PBEsol run on Al1 Au8 in #12, (100) face, 8.8-Å-thick slab finished: surface formation energy = 1.17 J/m²
r2SCAN+rVV10 run on Ac4 Mg2 N1 Ni2 O11 in #6, dopants far apart (remark: doubtful: it includes the strain energy of another functional's geometry) finished: pair association energy (negative favors association) = -0.395 eV
HSE06 run on PdAu2Sn6, (100) film, about 10 Å thick (on the ordered crystal's own axes), with In for the outermost Sn finished: N(E) within ~0.2 eV of EF = 0.280 states/eV per atom
PBEsol run on Ga3 La2 Pt4 Sc1 in #115, neutral Pt-site vacancy (site 2 of 3), 30-atom simulation cell, with respect to the elemental phases finished: formation energy = 1.99 eV
optB88-vdW run on Hf3 S7 Se1 Ta1 in #156, Cl-for-S substitution (site 4 of 7), 1/28 substitution (remark: doubtful: the average over energy may be far from the value at the Fermi level itself, and can even change the other way) finished: N(E) within ~0.4 eV of EF = 0.173 states/eV per atom
rVV10 run on orthorhombic copper germanate, Te-for-Cu substitution, 1/8 substitution (remark: not the ground state) finished: net spin magnetisation per cell = 7 μ_B, maximum atom-resolved spin moment = 0.608 μ_B
PBEsol run on CsCaMnCl6 in C2 finished: formation energy = -1.74 eV per atom
LDA run on Ba3 O6 Y2 in #139, (101) face, 12.8-Å-thick slab finished: ionization energy = 4.03 eV
PBEsol run on Al5 Au1 La1 Pt1 in #44, (010) face, 10.9-Å-thick slab (remark: doubtful) finished: N(E) within ~0.2 eV of EF = 0.451 states/eV per atom
MACE-MPA-0 (machine-learned potential) run on Al5 Co4 Ni1 in #123 finished: mean atomic volume = 11.7 Å³/atom
PBEsol run on Hf1 N2 Zr1 in #194 finished: elastic stiffness coefficient c33 = 502.4 GPa, elastic stiffness coefficient c44 = 190.1 GPa, VRH Poisson's ratio = 0.217, speed of sound (longitudinal, polycrystalline) = 7.004 km s⁻¹, transverse elastic wave velocity in the polycrystal = 4.209 km s⁻¹, elastic Debye temperature θD = 612.0 K
r2SCAN run on In1 Ta4 in #12, (100) face, 13.5-Å-thick slab finished: E_vac − EF = 4.25 eV
BEEF-vdW run on In2 Pd2 Sc1 in #164, (0001) face, 10.9-Å-thick slab (remark: doubtful: it includes the strain energy of another functional's geometry) finished: surface formation energy = 0.87 J/m²
HSEsol run on TiTaCo2 in P4/mmm, (110) surface, 4.0 Å film finished: E_vac − EF = 4.26 eV
r2SCAN run on Cu4 Ni1 Pt5 in #123, (110) face, 5.8-Å-thick slab (remark: doubtful) finished: E_vac − EF = 5.27 eV
r2SCAN+SOC run on Ga2 Ir1 Ru1 Sr1 in #119, (100) face, 10.6-Å-thick slab finished: N(E) within ~0.2 eV of EF = 0.655 states/eV per atom
SCAN run on Sr2CaP4 in Fdd2 finished: calculated direct band gap = 1.264 eV
r2SCAN run on Fr1 O4 Rb1 in #12, (010) face, 8.5-Å-thick slab finished: E_vac − EF = 3.65 eV
PBEsol run on Ge1 Mg2 Rh4 Zr1 in #123, Nb-for-Zr substitution, 1/4 substitution finished: substitution energy = 1.23 eV
vdW-DF2 run on Ir1 P1 Ti1 in #189, (10-10) face, 5.4-Å-thick slab finished: calculated energy band gap = 0.00 eV
r2SCAN+SOC run on Nb4 Ru1 in #12, (110) face, 12.7-Å-thick slab finished: E_vac − EF = 4.05 eV
vdW-DF3-opt2 run on Y2Sc12Se15S in P-4m2 finished: N(E) within ~0.4 eV of EF = 0.462 states/eV per atom
PET-OMat-S (machine-learned potential) run on Cu1 Se3 Sr1 Y1 in #11, (001) face, 8.7-Å-thick slab finished: surface formation energy = 0.32 J/m²
r2SCAN+rVV10 run on FeB-type titanium monoboride, Ga-for-B substitution, x_Ga = 12.5% finished: N(E) within ~0.4 eV of EF = 0.475 states/eV per atom